When Cu4Mo5O17 (P-1) is calculated with r2SCAN, the ε$_{s}$ is 17.2.
We ran r2SCAN on the (10-11) surface of ScMoN2 (P63/mmc) and found that its surface energy γ is 1.22 J/m².